Calculated properties

Crystal  System  Method  Remark  Result
NH₂- and H-passivated Si(100)-2×1 with one of each per dimer, lined up on opposite sides of the dimer row  reaction N-H* + AlMe2(OiPr) → N-AlMe(OiPr)* + CH4 (first ligand exchange), 1.18 nm² cell  rev-vdW-DF2//r²SCAN+rVV10  r2SCAN+rVV10 missed its lab check on barriers  E(TS) − E(adsorbed reactants) 1.09 eV; ΔETS (vs. separated reactants) -0.40 eV; reverse barrier height measured from the adsorbed product state 1.14 eV
hydroxylated α-cristobalite SiO₂(101) surface with a single-silanol density of 4.9 OH/nm²  etch step (*NH)(*O)2SiF + HF(g) → (*O)2SiF2···*NH2 (HF adding across the Si-N back bond; NH in place of one of the site's O neighbours), 1.63 nm² cell  r²SCAN+rVV10  this method missed its lab check on barriers  forward activation barrier starting from the adsorbed reactant 1.03 eV; ΔETS (relative to the separated reactants) 0.52 eV; reverse reaction barrier 1.06 eV
Si₀.₅Ge₀.₅(100)-(2×1) slab with every dimer atom bonded to a single F  etch step F2(g) → F (on its neighbour Si and a further Si) + F (on its neighbour Si), with the surface's Si-Si parted (the first reaction of F2 near the Ge-Si dimer bond of (*Si)2(*SiF)GeF), at a site where one Ge atom starts bonded to F at 1.74, Si at 2.40, Si at 2.41, Si at 2.46 Å, 1.22 nm² cell  HSE06-D3(BJ)//r²SCAN+rVV10 with a ωB97M-V cluster correction  r2SCAN+rVV10 missed its lab check on barriers; another bond may react more easily; one random arrangement of the alloy; the saddle may be that of another motion  forward activation barrier starting from the adsorbed reactant 0.08 eV; ΔETS (relative to the separated reactants) 0.03 eV; reverse reaction barrier 6.46 eV; overall energy barrier (largest energy rise from any state to any later state) 0.08 eV